compound; functional; remark; result
MnSi/amorphous HfSiO₄ stack; r2SCAN meta-GGA; "a learned potential made the glass; this method failed a lab check: effective work function on HfO₂"; effective work function 4.53 eV
PtZr/amorphous Al₂O₃ stack; r2SCAN meta-GGA; "a learned potential made the glass; this method failed a lab check: effective work function on HfO₂"; effective work function 3.92 eV
Cr₃Ir/amorphous Al₂O₃ stack; r2SCAN meta-GGA; "a learned potential made the glass; this method failed a lab check: effective work function on HfO₂"; effective work function 4.35 eV
AuBe/amorphous ZrO₂ stack; r2SCAN meta-GGA; "a learned potential made the glass; this method failed a lab check: effective work function on HfO₂"; effective work function 3.96 eV
Sn₃Zn/amorphous Al₂O₃ stack; r2SCAN meta-GGA; "a learned potential made the glass; this method failed a lab check: effective work function on HfO₂"; effective work function 4.09 eV
Zr3Ti on amorphous ZrO2; r2SCAN meta-GGA; "a learned potential made the glass; this method failed a lab check: effective work function on HfO₂"; effective work function 3.72 eV
Cu/amorphous ZrO₂ stack; r2SCAN meta-GGA; "a learned potential made the glass; this method failed a lab check: effective work function on HfO₂"; effective work function 4.07 eV
Ru₃W/amorphous SiO₂ stack; r2SCAN meta-GGA; a learned potential made the glass; "effective work function 4.22 eV; work function of the parted electrode 4.36 eV; unrelaxed work of separation 1.06 J/m²"
TaW/amorphous Al₂O₃ stack; r2SCAN meta-GGA; "a learned potential made the glass; this method failed a lab check: effective work function on HfO₂"; effective work function 3.75 eV
Au₃W/amorphous SiO₂ stack; r2SCAN meta-GGA; a learned potential made the glass; "effective work function 4.78 eV; work function of the parted electrode 4.88 eV; unrelaxed work of separation 0.213 J/m²"
Nb₃Al/amorphous SiO₂ stack; r2SCAN meta-GGA; a learned potential made the glass; "effective work function 3.88 eV; work function of the parted electrode 3.92 eV; unrelaxed work of separation 1.58 J/m²"
Ru₃Hf/amorphous HfO₂ stack; r2SCAN meta-GGA; "a learned potential made the glass; this method failed a lab check: effective work function on HfO₂"; effective work function 4.08 eV